Simulation summary

Q: What does an estimate of the branch point (r²SCAN+rVV10) give for Ba2CaP2 (space group Cmcm)?
A: The charge neutrality level (CNL) measured from the top of the valence band is 0.59 eV.

Task: estimate the r²SCAN+rVV10 with HSE06 band edges result for P4/nmm NdOCl(001) on Fm-3m BaO(100) (remark: 4f levels left out).
Answer: valence band offset ΔEv (positive if lower in BaO) -3.62 eV and conduction band offset ΔEc (positive if lower in BaO) -0.903 eV

Q: What does r²SCAN+rVV10 give for Im-3m Mo(100) on Fm-3m Al(100)?
A: The ideal work of separation (W_sep) is 4.59 J/m², the shortest interfacial contact distance is 2.63 Å and the ΔΦ (Mo relative to Al) is -0.311 eV.

Q: What does r²SCAN+rVV10 give for P4/nmm SrHBr(001) on Fm-3m SrS(100), fit 2?
A: The ideal work of separation (W_sep) is 0.225 J/m², the shortest interfacial contact distance is 3.54 Å and the interface dipole is -0.0938 eV.

Q: What does r²SCAN+rVV10 give for Fm-3m TiN (100) grown on P-3m1 SrMg2N2 (0001)?
A: The shortest interfacial contact distance is 1.99 Å and the interface dipole is 0.959 eV.

Q: What does r²SCAN+rVV10 give for F-43m GaSb (110) grown on P6_3/mmc BaAgSb (10-10)?
A: The ideal work of separation (W_sep) is 0.463 J/m², the shortest interfacial contact distance is 2.54 Å and the interface dipole is 0.629 eV.

Q: What does r²SCAN+rVV10 give for Pm-3m HoRh(100) on Pnma NiSi(011), fit 2?
A: The ideal work of separation (W_sep) is 4.03 J/m², the shortest interfacial contact distance is 2.37 Å and the ΔΦ (HoRh relative to NiSi) is -0.568 eV.

Q: What does r²SCAN+rVV10 with HSE06 band edges give for P-43m Cu3NbS4 (110)/Fd-3m La2Hf2O7 (110)?
A: The valence band offset ΔEv (positive if lower in La2Hf2O7) is 2.23 eV and the conduction band offset ΔEc (positive if lower in La2Hf2O7) is -1.10 eV.

Task: estimate the r²SCAN+rVV10 result for Fm-3m Al(111) on P21/m V2O5(001) (remark: this method failed a lab check: work of separation).
Answer: ideal work of separation (W_sep) 2.61 J/m²

Task: estimate the r²SCAN+rVV10 with HSE06 band edges result for Fd-3m Mg2GeO4 (110)/R-3m NaErS2 (10-14) (remark: 4f levels left out).
Answer: valence band offset ΔEv (positive if lower in NaErS2) -2.61 eV and conduction band offset ΔEc (positive if lower in NaErS2) -0.503 eV

Q: What does r²SCAN+rVV10 give for Fm-3m Li2O (111) grown on R-3c Al2O3 (0001)?
A: The ideal work of separation (W_sep) is 1.94 J/m², the shortest interfacial contact distance is 1.80 Å and the interface dipole is -1.76 eV.

Task: estimate the r²SCAN+rVV10 result for Fm-3m Al (100) grown on I-42d MgGeP2 (110).
Answer: shortest interfacial contact distance 2.34 Å and interface dipole -0.0867 eV

Q: What does r²SCAN+rVV10 give for P6/mmm YSi2 (11-20) grown on P-4m2 InGaSb2 (100) [zincblende (110)], fit 3?
A: The shortest interfacial contact distance is 2.73 Å and the interface dipole is -0.513 eV.

Task: estimate the r²SCAN+rVV10 with HSE06 band edges result for Pm-3m SrZrO3 (110)/P2/c ScNbO4 (110).
Answer: valence band offset ΔEv (positive if lower in ScNbO4) 0.884 eV and conduction band offset ΔEc (positive if lower in ScNbO4) 0.597 eV

Q: What does r²SCAN+rVV10 with HSE06 band edges give for P-4m2 InGaP2(001) [zincblende (100)] on R-3m Ba2NF(10-14)?
A: The valence band offset ΔEv (positive if lower in Ba2NF) is -0.428 eV and the conduction band offset ΔEc (positive if lower in Ba2NF) is -0.486 eV.

Q: What does r²SCAN+rVV10 give for Fm-3m TiN(100) on P4/mmm Ba2Nb5O9(001)?
A: The ideal work of separation (W_sep) is 2.57 J/m², the shortest interfacial contact distance is 2.10 Å and the ΔΦ (TiN relative to Ba2Nb5O9) is -0.321 eV.

Q: What does r²SCAN+rVV10 give for Cmcm ZrGe2 (021) grown on R-3m GeSb2Te4 (0001)?
A: The shortest interfacial contact distance is 2.88 Å and the interface dipole is 0.295 eV.

Q: What does r²SCAN+rVV10 give for C2/m NbSb2 (20-1) grown on P-3m1 SrMg2N2 (10-11) (remark: this method failed a lab check: work of separation)?
A: The ideal work of separation (W_sep) is 0.902 J/m².

Q: What does r²SCAN give for tetragonal Pt3Al (space group P4/mbm)?
A: The volume is 15 A^3/atom.

Task: estimate the r²SCAN+rVV10 result for Fm-3m TiN (100) grown on R-3m NaTmS2 (10-11).
Answer: shortest interfacial contact distance 2.44 Å and interface dipole 0.290 eV

Task: estimate the r²SCAN+rVV10 result for P4mm BaTiO3 (100) grown on R-3m YOF (0001).
Answer: ideal work of separation (W_sep) 0.556 J/m², shortest interfacial contact distance 2.07 Å and interface dipole 0.272 eV

Q: What does r²SCAN+rVV10 give for Cc Cu2GeS3(010) on R-3m KErS2(10-11)?
A: The ideal work of separation (W_sep) is 0.467 J/m², the shortest interfacial contact distance is 2.27 Å and the interface dipole is 1.98 eV.

Task: estimate the r²SCAN+rVV10 result for Fm-3m Pd (111) grown on P2_1/m HfTe3 (001), fit 2.
Answer: ideal work of separation (W_sep) 1.71 J/m², shortest interfacial contact distance 2.61 Å and ΔΦ (Pd relative to HfTe3) 0.358 eV

Q: What does r²SCAN+rVV10 give for I4mm BaSrTi2O6 (100) [perovskite (110)] grown on P2_1/c Pb2O3 (100)?
A: The ideal work of separation (W_sep) is 0.870 J/m², the shortest interfacial contact distance is 2.52 Å and the interface dipole is -0.217 eV.

Q: What does r²SCAN give for the (112) surface of HfCuGeAs (space group P4/nmm)?
A: The work function is 4.4 eV.

Q: What does r²SCAN+rVV10 with HSE06 band edges give for Cmc2_1 Cs2S3 (010)/F-43m GaAs (100)?
A: The valence band offset ΔEv (positive if lower in GaAs) is -0.908 eV and the conduction band offset ΔEc (positive if lower in GaAs) is 0.203 eV.

Task: estimate the r²SCAN result for Mg2ScO3 (space group Immm).
Answer: bulk modulus B 163 GPa

Task: estimate the r²SCAN+rVV10 with HSE06 band edges result for Pnma SrCaSn (001)/P4_2/mnm GeO2 (101).
Answer: valence band offset ΔEv (positive if lower in GeO2) 3.40 eV and conduction band offset ΔEc (positive if lower in GeO2) 0.269 eV

Task: estimate the r²SCAN+rVV10 result for R-3m B13C2 (0001) grown on P6_3/mmc Cr2AlC (0001).
Answer: ideal work of separation (W_sep) 5.25 J/m², shortest interfacial contact distance 2.12 Å and ΔΦ (B13C2 relative to Cr2AlC) 0.272 eV

Q: What does r²SCAN+rVV10 with HSE06 band edges give for monolayer GaSe stacked on monolayer PtTe2 (remark: this method failed a lab check: barrier for holes)?
A: The valence band offset ΔEv (positive if lower in GaSe) is 1.80 eV.

Task: estimate the r²SCAN+rVV10 with HSE06 band edges result for P6_3mc Ru7B3 (0001) on a Fm-3m CaF2 (111) substrate (remark: this method failed a lab check: a barrier's change between two metals on one substrate).
Answer: Ec − EF at the interface 3.61 eV and EF − Ev at the interface 5.88 eV

Q: What does r²SCAN+rVV10 give for Pna2_1 MgSiN2 (010) grown on P6_3/mmc WS2 (0001)?
A: The ideal work of separation (W_sep) is 0.358 J/m², the shortest interfacial contact distance is 2.94 Å and the interface dipole is 0.0921 eV.